With DFT (PBE), we obtain for B2 AuLu (Pm-3m, No. 221) an elastic constant C44 of 42.10 GPa, a ħω_p (directional average) of 5.750 eV, a direction-averaged resistivity scaling figure of merit (ρ_0λ) of 11.79 10⁻¹⁶ Ω m², a Poisson's ratio (Voigt–Reuss–Hill average) of 0.323, a longitudinal acoustic velocity (polycrystalline average) of 3.227 km s⁻¹ and a shear sound speed (polycrystalline) of 1.651 km s⁻¹.
With r2SCAN meta-GGA, we obtain for W3ZrC4 (R-3m, No. 166) a formation enthalpy of -0.12 eV/atom.
Calculations on NbFeLiO4 (Imma, No. 74) with optB88-vdW (remark: doubtful: it includes the strain energy of another functional's geometry) yield a formation enthalpy of -2.14 eV/atom.
Calculations on Ta2O5 (Cmmm, No. 65) with MACE-MPA-0+D3(BJ) (machine-learned potential) yield an energy difference ΔE with respect to the Pbam phase of -107.2 meV per atom.